Ti2IrPtCu2In2 (P-4m2)
functional: r2SCAN
E_form: -0.47 eV atom⁻¹